compound	space group	system	functional	remark	result
Li2TeBr6	R-3	-	HSE06+D3(BJ)	-	theoretical band gap 3.29 eV
Pb3Hg2S2Te3	Cm	-0.8% uniaxial strain along [010]	DFT (PBEsol)	-	mean atomic volume 28.3 Å³/atom
ZrMoSi2C4	P3m1	-	r2SCAN meta-GGA	-	DOS near E_F (about ±0.2 eV) 0.252 states/eV per atom
Mo3Rh4Ni	Cmm2	-	DFT-LDA	-	theoretical band gap 0.00 eV
VCo5Ga6	Immm	+3% biaxial strain in the (010) plane	PBEsol+DMFT	-	largest long-lived d-shell local moment in the paramagnetic state 1.875 μB; max. d-shell μ_inst 2.522 μB
TiSiO4	I41/a	uniaxially strained by +1.5% along [110]	QSGW	-	theoretical band gap 5.09 eV
Co3Ni	P4/mmm	-	HSE06 hybrid DFT	-	DOS near E_F (about ±0.2 eV) 0.385 states/eV per atom; spin polarization P close to the Fermi level -48.03 %; max. atomic spin moment m_s 1.969 μB
PbZn4S3Se2	R3m	-	vdW-DF-cx	-	formation energy per atom -0.65 eV atom⁻¹
MgMnRu2	R-3m	+1.5% biaxial strain in the (0001) plane	DFT (PBEsol)	-	perpendicular strain ε_⊥ along the (0001) normal -0.943 %
Sr3Ag2Zn2As4	P-3m1	at the lattice parameters of Sr3Ag2Zn2P4	HSE06 hybrid DFT	-	DOS near E_F (about ±0.4 eV) 0.030 states/eV per atom
C6H6Se4	P21	P = 1 GPa	HSE06+D3	-	theoretical direct band gap 1.646 eV
K4Cd4As2BiSb	I4mm	ε_biax = -3.6% in the (110) plane	HSE06 hybrid DFT	-	theoretical band gap 0.48 eV
Ag2ZnSiO4	Pc	-0.8% biaxial strain in the (001) plane	HSE06 hybrid DFT	-	theoretical direct band gap 2.372 eV
Hf2PtS6	R-3	-	rev-vdW-DF2	-	mean atomic volume 21.1 Å³/atom
elpasolite K2LiAlH6	-	-	DSH	-	theoretical direct band gap 5.170 eV; optical transition energy (median) 8.999 eV
W2Mo3N5	P-6m2	-	DFT-LDA	doubtful: it includes the strain energy of another functional's geometry	formation energy per atom -0.86 eV atom⁻¹
RbLiAg2Se2	C2/m	-	PET-OMat-S (machine-learned potential)	-	mean atomic volume 33.6 Å³/atom
CsRbNaAs	P63mc	P = 1 GPa	r²SCAN+D3(BJ)-ATM	-	m_e* 0.18 m₀
RhCu3	I4/mmm	-	DFT (PBEsol)	-	mean atomic volume 12.1 Å³/atom
C2N2S	Pbca	+2% biaxial strain in the (100) plane	rVV10	-	strain-induced change in total energy 0.942 meV atom⁻¹; average in-plane stress (tensile positive) 0.432 GPa
Rb2LaReN4	I-4	at 1 GPa	HSE06 hybrid DFT	-	theoretical direct band gap 2.955 eV
VNi3	P63/mmc	at the lattice parameters of VCu3	OFR2	-	magnetization M 0.00 Bohr magnetons per atom
Y3TaO7	Cmcm	sheared by +6.75% between the [001] and [100] axes	HSE06 hybrid DFT	-	theoretical direct band gap 5.045 eV; strain-induced change in total energy 19.61 meV atom⁻¹; shear stress component 7.100 GPa
Ti2Al3Co3	R-3m	-	DFT (PBEsol)	-	mean atomic volume 13.0 Å³/atom